DFT-r2SCAN gives an O atom (bonded to 1 Ga and 2 Zn; 3.72 Å from the defect) at interstitial H (charge +1; as a hydroxyl; nearest metals In at 2.6 Å, In at 2.6 Å, Zn at 2.8 Å, Ga at 3.0 Å and Ga at 3.0 Å) in low-density amorphous InGaZnO4 (5.53 g/cm³) (remark: not checked against measurements; a learned potential made the glass; without the cell's charged background, about 0.2 eV higher per unit of positive charge; with the core hole its sign may differ) an initial-state O 1s binding-energy shift (relative to its element's mean in the defect-free film) of -0.57 eV and an initial-state O 1s binding-energy shift (relative to the same atom without the defect) of 0.02 eV.